DFT results

[r²SCAN on HSE06 geometries] 4H-silicon carbide, nearest-neighbor O(C)–Ti(Si) pair, 4H polytype, charge -1, spin 1/2, on the hexagonal site of C and the quasi-cubic site of Si, about Cs symmetry, nucleus: Ti with 1 O at 2.04 Å, 3 C at 2.07 to 2.30 Å and 1 Si at 2.61 Å, part of the defect and with the most spin (remark: not checked against measurements): ⁴⁷Ti quadrupolar coupling constant = -23.5 MHz
[r²SCAN on HSE06 geometries] tetragonal SrTiO3 in I4/mcm, Ag on Ti's site, charge -2, spin 1/2, about Ci symmetry, nucleus: Ti with 6 O at 1.84 to 2.01 Å, 3.89 Å from the atom with the most spin, mean of 2 alike (remark: not checked against measurements; some of the distortion may be the host's own): ⁴⁷Ti quadrupolar coupling constant = -19.6 MHz